perovskite BaTiO3 with 2 Er substituting for Ti and 1 O vacancy per 8 formula units, lowest-energy configuration found, zero stress, space group P1, pseudocubic axes a ≤ b ≤ c, single-domain response at 0 K and constant strain by PBEsol (remark: the same calculation in r2SCAN+rVV10 missed its lab check) → minimum principal static relative permittivity 24.7, intermediate principal static dielectric constant 30.1, static dielectric constant εs (largest principal component) 31.2
the reaction SiCl2F2* → SiClF2* + Cl* on Ni/Si-terminated NiSi(010) (axes b < a < c) by rev-vdW-DF2 → breaking Si-Cl bond distance at the TS 2.14 Å, magnitude of the imaginary frequency at the transition state in the rigid-slab approximation 105 cm⁻¹, net adsorbate charge at the transition state from Bader analysis -0.23 e, ΔE_ZPE‡ for the forward reaction -0.02 eV